According to r2SCAN with HSE06's shift, a-HfO2-La2O3 (molar ratio 88.9:11.1) (remark: a learned potential made the glass) has a calculated Tauc gap of 5.44 eV and a refractive index n at λ = 633 nm of 2.089. According to r2SCAN with HSE06's shift, a-ZrO2-La2O3 (molar ratio 83.7:16.3) (remark: a learned potential made the glass) has a calculated Tauc gap of 5.11 eV and a refractive index n at λ = 633 nm of 2.142. At the r2SCAN with HSE06's shift level, a-HfO2-La2O3 (molar ratio 95.8:4.2) (remark: a learned potential made the glass) shows a calculated Tauc gap of 5.32 eV and a refractive index n at λ = 633 nm of 2.107. According to r2SCAN with HSE06's shift, a-Se35As26S26Ge13 (remark: a learned potential made the glass; this method failed a lab check: Tauc gap, between like materials) has a calculated Tauc gap of 1.94 eV. According to r2SCAN with HSE06's shift, a-Nb2O5-Ta2O5 (50 mol% Ta2O5, balance Nb2O5) (remark: a learned potential made the glass) has a calculated Tauc gap of 4.27 eV and a refractive index n at λ = 633 nm of 2.168. According to r2SCAN with HSE06's shift, amorphous Sn14Se74S12 (remark: a learned potential made the glass; this method failed a lab check: Tauc gap, between like materials) has a calculated Tauc gap of 1.52 eV. At the r2SCAN with HSE06's shift level, a-SiO2-BaO (molar ratio 74:26) (remark: a learned potential made the glass) shows a calculated Tauc gap of 6.32 eV and a refractive index n at λ = 633 nm of 1.583. At the r2SCAN with HSE06's shift level, a-ZrO0.9N0.73 (remark: a learned potential made the glass) shows a calculated Tauc gap of 3.01 eV and a refractive index n at λ = 633 nm of 2.597. At the r2SCAN with HSE06's shift level, a-HfO2-Sc2O3 (molar ratio 71:29) (remark: a learned potential made the glass) shows a calculated Tauc gap of 5.36 eV and a refractive index n at λ = 633 nm of 2.101. According to r2SCAN with HSE06's shift, amorphous Hf52Zr31Ta17 oxide (remark: a learned potential made the glass) has a calculated Tauc gap of 4.97 eV and a refractive index n at λ = 633 nm of 2.130. At the r2SCAN with HSE06's shift level, a-Al2O3-HfO2-ZrO2 (molar ratio 50.4:27.1:22.6) (remark: a learned potential made the glass) shows a calculated Tauc gap of 5.70 eV and a refractive index n at λ = 633 nm of 1.852. At the r2SCAN with HSE06's shift level, a-HfO2-ZrO2-Sc2O3 (molar ratio 51.1:42.6:6.4) (remark: a learned potential made the glass) shows a calculated Tauc gap of 5.26 eV and a refractive index n at λ = 633 nm of 2.142.